Calculations on W2ReSSe5 in Cm with OFR2 yield a density of states within about 0.2 eV of the Fermi energy of 0.445 states/eV per atom.
Calculations on LaPdAuSn2 in P4/nmm, No. 129 (+1.5% [110] uniaxial strain, lateral dimensions fixed) with vdW-DF-C09 yield a density of states within about 0.2 eV of the Fermi energy of 0.413 states/eV per atom, a strain energy per atom of 2.038 meV/atom and a tension-positive uniaxial stress of 1.847 GPa.
With r2SCAN+rVV10, we obtain for Y2Ni3TlGe4 in P-4m2, No. 115 a density of states within about 0.2 eV of the Fermi energy of 0.324 states/eV per atom.
With optB88-vdW, we obtain for MoW6 in C2/m (at 12 GPa) a density of states within about 0.2 eV of the Fermi energy of 0.503 states/eV per atom.
With DFT-PBEsol, we obtain for Ni4RhAl5 in P4/mmm a density of states within about 0.2 eV of the Fermi energy of 0.382 states/eV per atom.
With DFT-PBEsol, we obtain for V2Cu3Ni3 in Pmmm, No. 47 (+3.6% [010] uniaxial strain, lateral dimensions fixed) a density of states within about 0.2 eV of the Fermi energy of 1.303 states/eV per atom, a degree of spin polarisation around E_F of 79.53 %, a maximum local spin moment of 1.629 Bohr magnetons and a tension-positive uniaxial stress of 7.464 GPa.
Calculations on RuPdNi2B2 in Fmm2, No. 42 (biaxially strained by -2.4% in the (010) plane) with OFR2 (remark: doubtful: the average over energy may be far from the value at the Fermi level itself, and can even change the other way) yield a density of states within about 0.2 eV of the Fermi energy of 0.437 states/eV per atom.
With DFT-PBEsol, we obtain for SrCaCuP2 in Cmc2_1, No. 36 a density of states within about 0.2 eV of the Fermi energy of 0.528 states/eV per atom.
With AM05, we obtain for face-centered tetragonal In (under uniaxial strain of +2% in the [001] direction) a density of states within about 0.2 eV of the Fermi energy of 0.428 states/eV per atom and a mean magnitude of the group velocity on the Fermi surface of 15.47 10⁵ m/s.
With SOGGA, we obtain for AlB2-type ZrB2 (under uniaxial strain of -3% in the [1-100] direction) a density of states within about 0.2 eV of the Fermi energy of 0.098 states/eV per atom, a strain energy per atom of 16.77 meV/atom and a tension-positive uniaxial stress of -18.11 GPa.
With r2SCAN+rVV10, we obtain for CoPtAgCu in Pmm2, No. 25 a density of states within about 0.2 eV of the Fermi energy of 0.537 states/eV per atom, a mean magnitude of the group velocity on the Fermi surface of 4.861 10⁵ m/s, a degree of spin polarisation around E_F of -43.13 % and a maximum local spin moment of 2.177 Bohr magnetons.
With MGGAC, we obtain for LiOsI6 in R-3m, No. 166 (at 1 gigapascals) a density of states within about 0.2 eV of the Fermi energy of 0.468 states/eV per atom, a degree of spin polarisation around E_F of -87.34 % and a maximum local spin moment of 1.828 Bohr magnetons.